compound  system  theory  remark  result
a bilayer of PtSSe (S-Pt-Se from the bottom) on PtSe2 in AbC AcB stacking  sites lettered from the bottom, anions in capitals, strained to a common lattice  optB86b-vdW  not checked against measurements  electrostatic potential step (vacuum above minus below) 542.3 mV; interlayer shear mode of rigid layers 17.8 cm-1; interlayer breathing mode of rigid layers 28.4 cm-1
SnSSe on SnSe2 with the Se plane at the interface (Se-Sn-S upward), midway between AbC AcB and AbC BaC stacking  stacking notation starts at the bottom, capitals mark anions, common in-plane lattice imposed on the layers  optB86b-vdW  not checked against measurements  electrostatic potential step (vacuum above minus below) -329.6 mV
a bilayer of H-MoSTe (Te-Mo-S from the bottom) on MoSe2 midway between AbA BcB and AbA CaC stacking  sites lettered from the bottom, anions in capitals, strained to a common lattice  rev-vdW-DF2  not checked against measurements  electrostatic potential step (vacuum above minus below) -1311.9 mV
parallel bilayer of H-WTe2 on PtS2 in AbC CaC stacking  stacking notation starts at the bottom, capitals mark anions, common in-plane lattice imposed on the layers  optB86b-vdW  not checked against measurements  electrostatic potential step (vacuum above minus below) 178.5 mV